Calculated properties

MnGe₄S₅ (No. 79) by GGA-PBEsol (remark: not the ground state) → stiffness matrix element C44 18.49 GPa, largest single-site spin moment (m_max) 4.224 μ_B, isotropic Poisson ratio (VRH) 0.231, polycrystalline longitudinal sound velocity 4.822 km/s, polycrystalline transverse sound velocity 2.853 km/s, Debye temperature from elastic constants 355.2 K
FePb₄ (No. 124) by PET-OMat-S (machine-learned potential) → stiffness matrix element C44 13.64 GPa, maximum zone-centre vibrational frequency of the computational cell 163.5 cm^-1, isotropic Poisson ratio (VRH) 0.305, polycrystalline longitudinal sound velocity 2.080 km/s, polycrystalline transverse sound velocity 1.102 km/s, Debye temperature from elastic constants 120.7 K
ordered Zn₀.₅Hg₀.₅S₀.₂₅Te₀.₇₅ (No. 156) by Stillinger-Weber (force field) → stiffness matrix element C44 17.73 GPa, isotropic Poisson ratio (VRH) 0.342, polycrystalline longitudinal sound velocity 3.322 km/s, polycrystalline transverse sound velocity 1.629 km/s, Debye temperature from elastic constants 178.0 K
Mn₅Tl₂Al (No. 139) by MACE-MPA-0 (machine-learned potential) (remark: not the ground state; doubtful: it relaxed to a cell whose proportions differ from the given one's by over 8%) → stiffness matrix element C44 46.56 GPa, isotropic Poisson ratio (VRH) 0.319, polycrystalline longitudinal sound velocity 3.685 km/s, polycrystalline transverse sound velocity 1.899 km/s, Debye temperature from elastic constants 252.6 K
Fe₅GaSi₂ (No. 139) by GGA-PBEsol → stiffness matrix element C44 169.9 GPa, isotropic Poisson ratio (VRH) 0.259, polycrystalline longitudinal sound velocity 7.480 km/s, polycrystalline transverse sound velocity 4.266 km/s, Debye temperature from elastic constants 642.9 K
Y3TiO (Pm-3m) by GGA-PBEsol → stiffness matrix element C44 56.81 GPa, largest single-site spin moment (m_max) 0.379 μ_B, isotropic Poisson ratio (VRH) 0.264, polycrystalline longitudinal sound velocity 4.988 km/s, polycrystalline transverse sound velocity 2.825 km/s, Debye temperature from elastic constants 339.6 K
VPd5As (P4/mmm) by PET-OMat-S (machine-learned potential) → stiffness matrix element C44 70.22 GPa, isotropic Poisson ratio (VRH) 0.350, polycrystalline longitudinal sound velocity 4.707 km/s, polycrystalline transverse sound velocity 2.261 km/s, Debye temperature from elastic constants 301.5 K
Ta₄FeCu₃ (No. 123), at the lattice parameters of Zr₄FeCu₃ by SevenNet-0 (machine-learned potential) (remark: doubtful: it relaxed to a cell whose proportions differ from the given one's by over 8%) → stiffness matrix element C44 53.46 GPa, isotropic Poisson ratio (VRH) 0.400, polycrystalline longitudinal sound velocity 3.624 km/s, polycrystalline transverse sound velocity 1.477 km/s, Debye temperature from elastic constants 193.2 K
Fe₅BGe₂ (No. 140), at the lattice parameters of Fe₅BSi₂ by PET-OMat-S (machine-learned potential) → stiffness matrix element C44 61.63 GPa, isotropic Poisson ratio (VRH) 0.326, polycrystalline longitudinal sound velocity 6.402 km/s, polycrystalline transverse sound velocity 3.252 km/s, Debye temperature from elastic constants 498.4 K
RbFeF₆ (No. 148) by PET-OMat-S (machine-learned potential) → stiffness matrix element C44 6.07 GPa, isotropic Poisson ratio (VRH) 0.286, polycrystalline longitudinal sound velocity 2.745 km/s, polycrystalline transverse sound velocity 1.502 km/s, Debye temperature from elastic constants 195.3 K
CaNi4Ga3 (R-3m) by MACE-MPA-0 (machine-learned potential) → stiffness matrix element C44 32.92 GPa, isotropic Poisson ratio (VRH) 0.339, polycrystalline longitudinal sound velocity 4.513 km/s, polycrystalline transverse sound velocity 2.229 km/s, Debye temperature from elastic constants 299.9 K
Hf₅Ru₃ (No. 123), at the lattice parameters of Ti₅Ru₃ by PET-OMAD-S (machine-learned potential) → stiffness matrix element C44 146.8 GPa, isotropic Poisson ratio (VRH) 0.322, polycrystalline longitudinal sound velocity 5.503 km/s, polycrystalline transverse sound velocity 2.820 km/s, Debye temperature from elastic constants 384.9 K